{"formula": "greenockite (cadmium sulfide)", "xc": "GGA-PBE", "remark": "doubtful", "mean high-frequency relative permittivity": 6.168, "n_avg (long-wavelength limit, mean over directions)": 2.484, "measured": "electronic permittivity 5.3 (hexagonal, 298 K), refractive index 2.5 (greenockite)"}
{"formula": "alpha-MoB2", "sg": "P6/mmm", "case": "+2.25% shear strain between [0001] and [11-20]", "xc": "r²SCAN", "density of states within about 0.2 eV of the Fermi energy [states/eV per atom]": 0.476, "average Fermi velocity [10⁵ m/s]": 6.636, "strain energy per atom [meV atom⁻¹]": 2.101, "shear stress τ [GPa]": 3.461}
{"formula": "MoPtTe4", "sg": "P-6m2, #187", "case": "+2% biaxial strain in the (0001) plane", "xc": "rev-vdW-DF2", "density of states within about 0.2 eV of the Fermi energy [states/eV per atom]": 0.545, "mean in-plane stress σ∥ (positive = tensile) [GPa]": 1.748}
{"formula": "hcp nickel", "sg": "P63/mmc, #194", "case": "+0.8% uniaxial strain along [1-100]", "xc": "GGA-PBEsol", "remark": "doubtful", "average Fermi velocity [10⁵ m/s]": 1.945}
{"formula": "O6Pb2SnTi", "sg": "Amm2, #38", "case": "+3.6% shear strain between [010] and [001]", "xc": "GGA-PBEsol", "remark": "doubtful: the cells may differ in a second way, such as a distortion that only some of them made, so their differences needn't come from the stated change", "electron effective mass m* [mₑ]": 0.37}
{"formula": "ordered Hf0.25Ti0.25Zr0.5O2", "sg": "I-42m, #121", "case": "-1.5% uniaxial strain along [001]", "xc": "GGA-PBE", "electron effective mass m* [mₑ]": 2.88}
{"formula": "Dy4MgNi", "sg": "F-43m, #216", "xc": "GGA-PBE", "volume per atom [Å³/atom]": 26.1}
{"formula": "Ge2PbSi", "sg": "P-4m2, #115", "case": "-3% uniaxial strain along [110], other dimensions held", "xc": "SevenNet-0 (machine-learned potential)", "remark": "doubtful: it relaxed to a cell whose proportions differ from the given one's by over 8%", "strain energy per atom [meV atom⁻¹]": 4.419, "uniaxial stress (+ tensile, − compressive) [GPa]": -1.763}
{"formula": "O4Sb4SeTe", "sg": "C2/m, #12", "xc": "r²SCAN", "remark": "doubtful", "hole effective mass (harmonic mean over directions) [mₑ]": 0.525}
{"formula": "B4CoFePt2", "sg": "Pm, #6", "xc": "DFT-LDA", "density of states within about 0.2 eV of the Fermi energy [states/eV per atom]": 0.232}
{"formula": "CN4Zr5", "sg": "C2/m, #12", "case": "+1.6% biaxial strain in the (100) plane", "xc": "r²SCAN", "a [Å]": 10.76, "lattice constant b [Å]": 3.314, "lattice parameter c [Å]": 8.124, "density [g/cm³]": 6.934, "nearest-neighbor distance averaged over all atoms [Å]": 2.290, "shortest bond length from Zr to its first coordination sphere [Å]": 2.271}
{"formula": "ordered Sn0.5Ge0.5Se", "case": "2D form, +1.2% biaxial strain in its plane", "xc": "rev-vdW-DF2", "calculated energy band gap [eV]": 1.01}